Q: What does MACE-MPA-0 (machine-learned potential) give for a sheet of AgBiPCl (-1% biaxial strain in its plane)?
A: The lowest ω_opt(Γ) (< 0 if imaginary) is -38.16 cm^-1.

Q: What does PET-OMat-S (machine-learned potential) give for AuLi5Cl6 in R3?
A: The lowest ω_opt(Γ) (< 0 if imaginary) is -36.03 cm^-1.

Task: estimate the SevenNet-0 (machine-learned potential) result for Zr3Si3N8 in R-3m.
Answer: lowest ω_opt(Γ) (< 0 if imaginary) 139.3 cm^-1

Q: What does LDA give for 1T-SnSe2 in P-3m1?
A: The lowest ω_opt(Γ) (< 0 if imaginary) is 132.8 cm^-1.

Task: estimate the PBE result for TaHfN in P4/nmm.
Answer: lowest ω_opt(Γ) (< 0 if imaginary) 80.28 cm^-1

Q: What does SevenNet-l3i5 (machine-learned potential) give for MgCdZn2S4 in Amm2?
A: The lowest ω_opt(Γ) (< 0 if imaginary) is 31.73 cm^-1.

Task: estimate the MACE-MPA-0 (machine-learned potential) result for Sr2HfRuO6 in C2/m.
Answer: lowest ω_opt(Γ) (< 0 if imaginary) 55.57 cm^-1

Task: estimate the GFN1-xTB (tight binding) result for zinc-blende SiGe in F-43m (-2% uniaxial strain along [111]).
Answer: lowest ω_opt(Γ) (< 0 if imaginary) 334.4 cm^-1

Q: What does PBE give for Ni2PCl in P-4m2 ((001) in-plane biaxial strain of +3%)?
A: The lowest ω_opt(Γ) (< 0 if imaginary) is 110.5 cm^-1.

Q: What does PBEsol give for In3GaAs4 in R3m ((0001) in-plane biaxial strain of +1.6%, no out-of-plane cell relaxation)?
A: The lowest ω_opt(Γ) (< 0 if imaginary) is 36.16 cm^-1.

Task: estimate the MACE-MPA-0 (machine-learned potential) result for Al2PSb in R3m.
Answer: lowest ω_opt(Γ) (< 0 if imaginary) 75.75 cm^-1

Task: estimate the PBEsol result for Li2PdIn in F-43m (fixed Li2PdAl cell).
Answer: lowest ω_opt(Γ) (< 0 if imaginary) 192.9 cm^-1